Computed values

[r²SCAN] InGaZnO₄ in a low-density amorphous state at 4.75 g/cm³, Ga atom (neighbours O at 1.83, 1.85 and 1.86 Å; H at 1.69 Å; nearest metal In at 2.97 Å; 1.69 Å from the defect) at an O vacancy holding two H (charge +2; as one H on metal and a hydroxyl; the missing O was bonded to 2 In, 1 Ga and 1 Zn; nearest metals Ga at 1.9 Å, In at 2.2 Å, In at 2.6 Å, Zn at 2.6 Å and Zn at 3.5 Å) (remark: not checked against measurements; a learned potential made the glass; without the cell's charged background, about 0.2 eV higher per unit of positive charge; with the core hole its sign may differ): Ga 1s binding energy shift in the initial-state approximation, relative to the Ga mean in the pristine film = 0.65 eV, initial-state contribution to the Ga 1s binding energy shift, referenced to the same atom with no defect present = 0.43 eV